DFT results

crystal	space group	case	method	remark	result
C	Fd-3m	Cl interstitial (Cl_i), -1 charge state, excluding phonon scattering by free carriers	PBEsol (partly with r²SCAN force constants) + T-matrix and Boltzmann transport	the same calculation in r2SCAN missed its lab check on dopants that give free carriers; from a small supercell, whose images affect the defect strongly	phononic thermal conductivity at room temperature with 1 × 10¹⁷ defects per cubic centimeter 2300 W m⁻¹ K⁻¹; lattice thermal conductivity κ_L (300 K, 1e18 defects/cm³) 2150 W m⁻¹ K⁻¹; lattice thermal conductivity κ_l (300 K, 1e19 defects/cm³) 1480 W m⁻¹ K⁻¹; lattice thermal conductivity (LTC) with 1 × 10^20 defects/cm^3 at room temperature 595 W m⁻¹ K⁻¹; κ_lat(300 K) at a defect concentration of 1×10²¹ cm⁻³ 212 W m⁻¹ K⁻¹
ZnInGaO4	R3m	As on Zn's site, ordered model, charge +3, no free-carrier scattering, 1e20 defects/cm³	PBEsol (partly with r²SCAN force constants) + T-matrix and Boltzmann transport	the same calculation in r2SCAN missed its lab check on dopants that give free carriers; the defect's scattering is probably a little low; the real, disordered material conducts heat much less well	κ_lat perpendicular to c at room temperature 18.1 W m⁻¹ K⁻¹; c-axis lattice thermal conductivity κ_L at room temperature 13.7 W m⁻¹ K⁻¹
4H-SiC	-	Mn interstitial (Mn_i), 4H, q = +1, n_def = 1×10²⁰ cm⁻³, without phonon-carrier scattering, isotropic average	HSE06 (partly with r²SCAN force constants) + T-matrix and Boltzmann transport	the same calculation in r2SCAN missed its lab check on dopants that give free carriers; the defect's scattering is probably a little low	lattice thermal conductivity at room temperature with a boundary scattering length of 20 nm 25.3 W m⁻¹ K⁻¹; lattice thermal conductivity at room temperature with a boundary scattering length of 100 nm 55.8 W m⁻¹ K⁻¹; lattice thermal conductivity at room temperature with a boundary scattering length of 1000 nm 112 W m⁻¹ K⁻¹
wurtzite BeO	P63mc	S on O's site, neutral, 1e20 defects/cm³	PBEsol (partly with r²SCAN force constants) + T-matrix and Boltzmann transport	the same calculation in r2SCAN missed its lab check	κ_lat perpendicular to c at room temperature 216 W m⁻¹ K⁻¹; c-axis lattice thermal conductivity κ_L at room temperature 230 W m⁻¹ K⁻¹
wurtzite ZnO	P63mc	Si on Zn's site, charge +2, no free-carrier scattering, averaged over directions	PBEsol (partly with r²SCAN force constants) + T-matrix and Boltzmann transport	the same calculation in r2SCAN missed its lab check on dopants that give free carriers; the defect's scattering is probably a little low	phononic thermal conductivity at room temperature with 1 × 10¹⁷ defects per cubic centimeter 46.4 W m⁻¹ K⁻¹; lattice thermal conductivity κ_L (300 K, 1e18 defects/cm³) 46.2 W m⁻¹ K⁻¹; lattice thermal conductivity κ_l (300 K, 1e19 defects/cm³) 44.2 W m⁻¹ K⁻¹; lattice thermal conductivity (LTC) with 1 × 10^20 defects/cm^3 at room temperature 33.5 W m⁻¹ K⁻¹; κ_lat(300 K) at a defect concentration of 1×10²¹ cm⁻³ 15.3 W m⁻¹ K⁻¹
AlN	-	Ta interstitial (Ta_i), charge state +5, free-carrier scattering neglected, defect concentration 1 × 10²⁰ cm⁻³, directionally averaged	r²SCAN + T-matrix and Boltzmann transport	this method missed its lab check on dopants that give free carriers; the defect's scattering is probably a little low	lattice thermal conductivity at room temperature with a boundary scattering length of 20 nm 19.8 W m⁻¹ K⁻¹; lattice thermal conductivity at room temperature with a boundary scattering length of 100 nm 32.6 W m⁻¹ K⁻¹; lattice thermal conductivity at room temperature with a boundary scattering length of 1000 nm 45.4 W m⁻¹ K⁻¹
GaN	-	Ni replacing Ga (Ni_Ga), charge state 0, 3 unpaired spins, defect concentration 1e20 cm⁻³, isotropic average	PBEsol (partly with r²SCAN force constants) + T-matrix and Boltzmann transport	the same calculation in r2SCAN missed its lab check; leaves out scattering by the defect's spin or reorientation	lattice thermal conductivity at room temperature with a boundary scattering length of 20 nm 19.3 W m⁻¹ K⁻¹; lattice thermal conductivity at room temperature with a boundary scattering length of 100 nm 51.6 W m⁻¹ K⁻¹; lattice thermal conductivity at room temperature with a boundary scattering length of 1000 nm 117 W m⁻¹ K⁻¹
zinc-blende GaP	F-43m	La on Ga's site, neutral, 1e20 defects/cm³	HSE06 (partly with r²SCAN force constants) + T-matrix and Boltzmann transport	the same calculation in r2SCAN missed its lab check; from a small supercell, whose images affect the defect strongly	lattice thermal conductivity at room temperature with a boundary scattering length of 20 nm 6.21 W m⁻¹ K⁻¹; lattice thermal conductivity at room temperature with a boundary scattering length of 100 nm 12.4 W m⁻¹ K⁻¹; lattice thermal conductivity at room temperature with a boundary scattering length of 1000 nm 19.3 W m⁻¹ K⁻¹